{"compound": "α-cristobalite SiO2(101) (Si-H density 4.9 nm⁻²)", "system": "O atom (in HO2; bonded to O, and to Si of the surface) of reacted O3 (split into OH (with H from the slab, on Si) and HO2 (with H from the slab, on Si)), coverage 0.61 × 10¹⁴ cm⁻²", "method": "r²SCAN ΔSCF on r²SCAN+rVV10 geometries", "remark": "its lab check passed, but had no case like this; other products may be lower; less sure, as electrons probably drifted into a level that the hole pulls down", "O 1s core ionization energy (relative to the vacuum level of the surface with no adsorbate, calibrated using one experimental peak) [eV]": 538.83, "O 1s binding energy shift relative to the substrate peak [eV]": 1.10, "O 1s XPS shift due to final-state effects, measured from the substrate's own peak [eV]": 0.11}
{"compound": "monoclinic HfO2(001) hydroxylated to 7.6 bridged OH groups/nm²", "system": "O atom (bonded to H and C; accepting an H bond from O, donating an H bond to O) of intact adsorbed hexafluoroacetylacetone (enol), coverage 0.95 × 10¹⁴ cm⁻²", "method": "r²SCAN ΔSCF on r²SCAN+rVV10 geometries", "remark": "its lab check passed, but had no case like this; at best metastable, as a reacted form is lower", "O 1s core ionization energy (relative to the vacuum level of the surface with no adsorbate, calibrated using one experimental peak) [eV]": 538.57, "O 1s binding energy shift relative to the substrate peak [eV]": 3.26, "O 1s BE shift from the substrate line (initial-state part only) [eV]": 1.70, "O 1s XPS shift due to final-state effects, measured from the substrate's own peak [eV]": 1.56}
{"compound": "bare anatase TiO2(101)", "system": "surface O atom (bonded to 2 Ti, and to Al of the adsorbate; 0.1 Å above the adsorbate-free surface's top heavy atom) beside intact adsorbed AlMe3, coverage 0.86 per nm²", "method": "r²SCAN ΔSCF on r²SCAN+rVV10 geometries", "remark": "its lab check passed, but had no case like this", "O 1s core ionization energy (relative to the vacuum level of the surface with no adsorbate, calibrated using one experimental peak) [eV]": 535.88, "O 1s binding energy shift relative to the substrate peak [eV]": 0.30, "O 1s BE shift from the substrate line (initial-state part only) [eV]": -0.13, "O 1s XPS shift due to final-state effects, measured from the substrate's own peak [eV]": 0.43}